r²SCAN molecular dynamics gives the recoil ejection of SiF3 from the surface of H/Si0.5Ge0.5(100)-(2×1) (1 H per dimer atom) + HF (2.4 nm⁻²) (recoil group: whole SiF3, direction: outward normal, surface attachment: 1 Si-Ge bond, depth of group's Si below highest atom: 1.01 Å, cell: 1.22 nm², temperature: 0 K) (remark: not checked against measurements) an estimated outward kinetic energy of the ejected SiF3 after a recoil of 4.088 eV of 0.15 eV and an estimated outward kinetic energy of the ejected SiF3 after a recoil of 4.441 eV of 0.62 eV.
r²SCAN molecular dynamics predicts that the recoil ejection of SiF3 from the surface of clean Si(100)-p(2×2) buckled-dimer surface after addition of 16.9 F atoms per nm² (SiF3 recoiling as a unit along the outward normal, bound to the surface by 1 Si–Si bond, its Si initially 0.67 Å below the uppermost atom, 1.18 nm² supercell at 0 K) (remark: not checked against measurements) has an estimated outward kinetic energy of the ejected SiF3 after a recoil of 4.183 eV of 0.19 eV and an estimated outward kinetic energy of the ejected SiF3 after a recoil of 4.413 eV of 0.45 eV.